DFT results

GaNbO4 (gallium niobate) [F-43m] by HSE06 hybrid DFT -> E_form -2.5 eV/atom
Fr2BaSrF6 [Fm-3m] by OFR2 -> E_form -3.3 eV/atom
SnPbSi2CGe3 [Cm] by HSE06 hybrid DFT -> E_form 0.4 eV/atom
CdSiO3 [R-3] by r2SCAN meta-GGA -> E_form -2.2 eV/atom; vs experiment: CdSiO3 (phase not stated): formation enthalpy = -1189 kJ/mol (298 K)
NaOsF6 [R-3] by SevenNet-0 (machine-learned potential) -> E_form -2.0 eV/atom
CaThI6 [C2/m] by PET-MAD-S 1.6+D3(BJ) (machine-learned potential) -> E_form -1.8 eV/atom
InBiS2 [P2/c] by PET-OMat-S (machine-learned potential) -> E_form -0.4 eV/atom
In3AlSb3As [Pmm2] by GGA-PBEsol -> E_form -0.1 eV/atom